Simulation summary

L10-ordered MnGa by SevenNet-0 (machine-learned potential) => volume 13.5 Å³ per atom